Calculated properties

At the DFT-PBEsol level, TiVAs [P4/nmm] shows a min. optical phonon freq. at Γ (imag. as negative) of 121.4 cm^-1. At the BLYP level, the (11-20) surface plane of Li6AsSb [P-6m2] (4.5 Å film) (remark: doubtful: it includes the strain energy of another functional's geometry) shows an E_surf of 0.42 J m⁻². At the DFT-r2SCAN level, the (001) surface plane of intermetallic MgScPt [Pnma] (12.4 Å film) shows a WF of 3.39 eV. According to rev-vdW-DF2, the point defect B(C) (site 1 of 4) in hafnium titanium carbide Hf7TiC8 [P4/mmm] (1 in 16) (remark: doubtful: it includes the strain energy of another functional's geometry) has a ΔE_sub of 1.18 eV. According to PET-MAD-S 1.6 (machine-learned potential), Cu3GaOs4La2C2 [I4mm] has a formation enthalpy of -0.10 eV/atom. At the DFT-HSE06 level, the point defect Al(Zn) in titanium zinc oxide Ti3Zn2O [P4132] (1 in 8) shows a ΔE_sub of -0.76 eV. According to rVV10, the point defect Va(Se)[0] (site 6 of 6) in BiSb5Se6Te3 [P1] (30-atom cell, from the pure elements) has a defect formation energy of 1.47 eV. According to DFT-HSE06, BeLiNaGeSe4 [I-4] has a cell volume per atom of 23.1 Å3/atom. According to optB88-vdW, the point defect Va(Te)[0] (site 1 of 4) in zirconium titanium telluride Zr3TiTe8 [C2/m] (24-atom cell) has a N(E) within ~0.4 eV of E_F of 0.515 states/eV per atom. At the SevenNet-l3i5 (machine-learned potential) level, the zirconium titanium gallium carbide Zr2TiGaC [Cmcm] shows a formation enthalpy of -0.69 eV/atom. According to DFT-PBEsol, the point defect Pt(Ti)[0] (15-fold site) in intermetallic Ti5Pt3 [P63/mcm] (32-atom cell) has a N(E) within ~0.4 eV of E_F of 1.117 states/eV per atom. At the DFT-r2SCAN level, the point defect Va(Cr)[0] in chromium manganese cobalt silicide CrMnCoSi [F-43m] (32-atom cell, from the pure elements) (remark: doubtful: the cell may not be fully relaxed) shows a defect formation energy of -3.23 eV.